compound; space group; system; functional; ionization potential (IP) [eV]
Ga3AlPSb3; P3m1; (11-20) surface, 10.5 Å film; LDA; 4.87
TlCdInBr₆; -; film with its surfaces parallel to the (112̄0) planes, thickness ≈ 10 Å; LDA; 6.99
hexagonal tripotassium bismuthide(0001) surface; P6₃/mmc; 10.9 Å thick film; r2SCAN; 2.40
Cs₂AgCl₇(010) surface; I4/mmm; 3.8 Å thick film; PBEsol+D3(BJ); 5.98